DFT results

amorphous InGaZnO4, O atom (of a hydroxyl; neighbours Zn at 2.01 Å (which has 4 O), Zn at 2.02 Å (5 O), In at 2.17 Å (6 O); H at 1.002 Å; 1.0 Å from the defect) at an O vacancy holding two H (charge +2; as one H on metal and a hydroxyl; the missing O was bonded to 1 In, 1 Ga and 1 Zn; nearest metals Ga at 1.8 Å, In at 2.4 Å, Zn at 2.5 Å, Zn at 3.0 Å and Ga at 3.6 Å) by HSE06 on r2SCAN geometries (remark: such values missed their lab check; a learned potential made the glass) => ¹⁷O C_Q -4.52 MHz, quadrupolar asymmetry parameter ηQ 0.30